Simulation summary

## Fe6CoGe (R-3m, #166)
DFT-r2SCAN results
net magnetic moment μ: 2.1 μB per atom

## ScF3 (Pm-3m)
r2SCAN+rVV10 results
net magnetic moment μ: 0.0 μB per atom

## Gd5Y3O12 (I2_12_12_1, #24)
DFT-r2SCAN results
remark: the magnetic order is undecided
net magnetic moment μ: 0.3 μB per atom

## Te3Se (C2/m, #12)
r2SCAN+rVV10 results
net magnetic moment μ: 0.0 μB per atom

## Li2MgCl4 (Imma, #74)
r2SCAN+rVV10 results
net magnetic moment μ: 0.0 μB per atom

## Mg3Ga2Se6 (R3)
r2SCAN+rVV10 results
net magnetic moment μ: 0.0 μB per atom

## Bi2SiO5 (Cmc21)
DFT-r2SCAN results
net magnetic moment μ: 0.0 μB per atom

## Rb2NiO2 (I4/mmm, #139)
r2SCAN+U results
net magnetic moment μ: 0.0 μB per atom